With AM05, we obtain for BaCu2As2 (P4/nmm) a computed band gap of 0.00 eV. Calculations on hexagonal LaCuAs (P63/mmc) (on the lattice of LaAgAs) with HSE06 yield a computed band gap of 0.00 eV. Calculations on orthorhombic La2CuLiSi2 (Amm2) with BEEF-vdW yield a computed band gap of 0.00 eV. With BLYP, we obtain for tetragonal SrLa2Te2F4 (I4/mmm) a computed band gap of 1.09 eV. Calculations on tetragonal Cu4As (I4/m) (+2.4% uniaxial strain along [110]) with r2SCAN+D3(BJ) yield a computed band gap of 0.00 eV. Calculations on tetragonal Ca3SbBr2Cl (P4/mmm) with evGW0@PBEsol yield a computed band gap of 3.64 eV. With MS-PBEl, we obtain for trigonal Ti2NiAl3 (P3m1) a computed band gap of 0.00 eV. Calculations on cubic MgGaBi (F-43m) with HSE06 yield a computed band gap of 0.39 eV.